Calculated properties

gas-phase abstraction reaction of F atoms with AlH(CH3)2 to give AlH(CH2)(CH3) and HF; ωB97X-D3(BJ); Hirshfeld charge on the Al in the first product: 0.52 e; F-H distance (new bond in the second product): 0.93 Å; F-H Mayer bond order (new bond in the second product): 0.97; Hirshfeld charge on the F in the second product: -0.22 e